When SbTaBr8 in P2/m is calculated with PET-OMat-S+D3(BJ) (machine-learned potential), the lowest optical phonon at the zone centre (negative if imaginary) is -37.12 cm⁻¹.